Computed values

With CCSD(T)//ωB97X-D3(BJ), we obtain for the dissociation of gaseous CH2FCHF2 into CHF2 and CH2F (parent molecule: 1,1,2-trifluoroethane) (remark: not checked against measurements) a bond cleavage energy at 0 K of 4.01 eV. With CCSD(T)//ωB97X-D3(BJ), we obtain for the gas-phase dissociation TaCl(NH2) → TaCl + NH2 (remark: not checked against measurements; a ground state's spin is unsure) a bond cleavage energy at 0 K of 4.56 eV. With ωB97M-V//ωB97X-D3(BJ), we obtain for the dissociation of gaseous Mo(CO)3(PH3) into Mo(CO)3 and PH3 (remark: not checked against measurements) a bond cleavage energy at 0 K of 1.21 eV. With r²SCAN-D4//ωB97X-D3(BJ), we obtain for the gas-phase dissociation TiCl(NMe2)2 → Ti(NMe2)2 + Cl (remark: not checked against measurements) a bond cleavage energy at 0 K of 5.13 eV. With ωB97M-V//ωB97X-D3(BJ), we obtain for the gas-phase dissociation W(iPr)Cl5 → W(iPr)Cl4 + Cl (remark: not checked against measurements) a bond cleavage energy at 0 K of 1.76 eV. Calculations on the unimolecular decomposition of PCl5(g) to PCl4(g) and Cl(g) with PBE0-D3(BJ)//ωB97X-D3(BJ) (remark: not checked against measurements) yield a bond cleavage energy at 0 K of 2.29 eV. With B2GP-PLYP-D3(BJ)//ωB97X-D3(BJ), we obtain for the gas-phase dissociation AlMe(acac) → Al(acac) + CH3 (acac: acetylacetonato) (remark: not checked against measurements) a bond cleavage energy at 0 K of 1.89 eV. With CCSD(T)//ωB97X-D3(BJ), we obtain for the gas-phase dissociation IrOF → IrF + O (remark: not checked against measurements; some of this molecule's thresholds have a large triples correction; includes a large, rough spin-orbit shift) a bond cleavage energy at 0 K of 6.12 eV. Calculations on the gas-phase dissociation Sn(NHMe)(NEtMe) → Sn(NHMe) + NEtMe with ωB97M-V//ωB97X-D3(BJ) (remark: not checked against measurements) yield a bond cleavage energy at 0 K of 2.60 eV. With ωB97M-V//ωB97X-D3(BJ), we obtain for Zr–NH2 bond cleavage in gas-phase Zr(NH2) (remark: not checked against measurements; a ground state's spin is unsure; an atom's spin-orbit lowering may be too small) a bond cleavage energy at 0 K of 3.96 eV. Calculations on Mo–N2 bond cleavage in gas-phase Mo(N2) with CCSD(T)//ωB97X-D3(BJ) (remark: not checked against measurements) yield a bond cleavage energy at 0 K of 0.00 eV. Calculations on the unimolecular decomposition of FNO(g) to NF(g) and O(g) with CCSD(T)//ωB97X-D3(BJ) (remark: not checked against measurements) yield a bond cleavage energy at 0 K of 5.73 eV. With ωB97M-V//ωB97X-D3(BJ), we obtain for the gas-phase dissociation BMe2(NHMe) → BMe(NHMe) + CH3 (remark: not checked against measurements) a bond cleavage energy at 0 K of 4.46 eV. With ωB97M-V//ωB97X-D3(BJ), we obtain for the gas-phase dissociation Ta(NtBu)(NH2)2 → Ta(NH2)2 + NtBu (remark: not checked against measurements) a bond cleavage energy at 0 K of 5.88 eV. With r²SCAN-D4//ωB97X-D3(BJ), we obtain for the unimolecular decomposition of InFI2(g) to InFI(g) and I(g) (remark: not checked against measurements) a bond cleavage energy at 0 K of 2.51 eV. With CCSD(T)//ωB97X-D3(BJ), we obtain for the dissociation of gaseous Ru(C2H4)(CO)2 into Ru(C2H4)(CO) and CO (remark: not checked against measurements; a ground state's spin is unsure) a bond cleavage energy at 0 K of 1.79 eV. With r²SCAN-D4//ωB97X-D3(BJ), we obtain for the unimolecular decomposition of PdCl2(g) to PdCl(g) and Cl(g) (remark: not checked against measurements) a bond cleavage energy at 0 K of 2.73 eV. Calculations on the unimolecular decomposition of CFBrI2(g) to CFI2(g) and Br(g) with ωB97M-V//ωB97X-D3(BJ) (remark: not checked against measurements) yield a bond cleavage energy at 0 K of 2.43 eV. With B2GP-PLYP-D3(BJ)//ωB97X-D3(BJ), we obtain for the dissociation of gaseous Co(SiH3)(CO)4 into Co(SiH3)(CO)3 and CO (remark: not checked against measurements) a bond cleavage energy at 0 K of 2.04 eV. With CCSD(T)//ωB97X-D3(BJ), we obtain for the gas-phase dissociation GeH2(vinyl) → GeH2 + C2H3 (remark: not checked against measurements) a bond cleavage energy at 0 K of 2.56 eV. With PBE0-D3(BJ)//ωB97X-D3(BJ), we obtain for the gas-phase atomization of ScH to Sc + H (remark: not checked against measurements; a ground state's spin is unsure) a bond cleavage energy at 0 K of 2.30 eV. With PBE0-D3(BJ)//ωB97X-D3(BJ), we obtain for the dissociation of gaseous Si(CF3)Cl3 into SiCl3 and CF3 (remark: not checked against measurements) a bond cleavage energy at 0 K of 3.37 eV. Calculations on the gas-phase dissociation InO(OH) → In(OH) + O with PBE0-D3(BJ)//ωB97X-D3(BJ) (remark: not checked against measurements) yield a bond cleavage energy at 0 K of 2.25 eV. Calculations on the gas-phase dissociation HfCp(OH) → HfCp + OH with CCSD(T)//ωB97X-D3(BJ) (remark: not checked against measurements; spin-contaminated) yield a bond cleavage energy at 0 K of 5.64 eV. With r²SCAN-D4//ωB97X-D3(BJ), we obtain for the dissociation of gaseous CH3CF3 into CF3 and CH3 (parent molecule: 1,1,1-trifluoroethane) (remark: not checked against measurements) a bond cleavage energy at 0 K of 4.01 eV. Calculations on the gas-phase dissociation GeMe3(SiCl3) → GeMe2(SiCl3) + CH3 with PBE0-D3(BJ)//ωB97X-D3(BJ) (remark: not checked against measurements) yield a bond cleavage energy at 0 K of 3.25 eV. With B2GP-PLYP-D3(BJ)//ωB97X-D3(BJ), we obtain for the unimolecular decomposition of SnClBr2(g) to SnBr2(g) and Cl(g) (remark: not checked against measurements) a bond cleavage energy at 0 K of 1.84 eV. With ωB97M-V//ωB97X-D3(BJ), we obtain for the unimolecular decomposition of GeH(NH2)3(g) to Ge(NH2)3(g) and H(g) (remark: not checked against measurements) a bond cleavage energy at 0 K of 3.42 eV. Calculations on the gas-phase atomization of AlF to Al + F with B2GP-PLYP-D3(BJ)//ωB97X-D3(BJ) (remark: not checked against measurements) yield a bond cleavage energy at 0 K of 6.89 eV. With B2GP-PLYP-D3(BJ)//ωB97X-D3(BJ), we obtain for the gas-phase dissociation EtCOMe → CH3CH2C(O)CH2 + H (parent molecule: 2-butanone) (remark: not checked against measurements) a bond cleavage energy at 0 K of 4.03 eV. With r²SCAN-D4//ωB97X-D3(BJ), we obtain for the gas-phase dissociation Ti(OiPr)3 → Ti(OiPr)2 + OiPr (remark: not checked against measurements) a bond cleavage energy at 0 K of 4.66 eV. Calculations on the gas-phase dissociation NEtMe → CH3NCHCH3 + H (parent molecule: ethylmethylaminyl radical) with B2GP-PLYP-D3(BJ)//ωB97X-D3(BJ) (remark: not checked against measurements) yield a bond cleavage energy at 0 K of 1.20 eV.